At the DFT (r2SCAN) level, F on N's site with added H near the interface of SiO2 on the polar faces of GaN (3.2 Å into the GaN from interface 1, the Ga face, (0001), of GaN against SiO2) (remark: one site in one model; an unsure charge correction; its depth differs with its charge; not checked against measurements) shows an energy gained by binding H, relative to interstitial H 4.8 Å into GaN, for EF at the GaN valence-band edge of 0.04 eV.